First-principles data

crystal  space group  functional  result
ErNaP₄O₁₂  P2₁/c, #14  DFT-r2SCAN  n-type DOS effective mass 0.53 m0; effective DOS Nc (T = 300 K) 9.8e+18 cm⁻³; gap to the next-higher conduction band 0.65 eV; mh* 7.8 m0; hole DOS effective mass 9.6 m0; NV (300 K) 7.5e+20 cm⁻³
C₁₁H₁₅N₃O₆  P-1, #2  r²SCAN+rVV10  nearest-neighbour bond length d(H–O) 0.97 angstrom; nearest-neighbour bond length d(C–H) 1.08 angstrom; nearest-neighbour bond length d(C–O) 1.21 angstrom; nearest-neighbour bond length d(O–N) 1.23 angstrom; nearest-neighbour bond length d(C–N) 1.32 angstrom; dNN(C–C) 1.37 angstrom